DFT results

AgO2Y [P63/mmc] | r2SCAN (remark: without LO-TO splitting) | top zone-centre optical mode: 650 cm⁻¹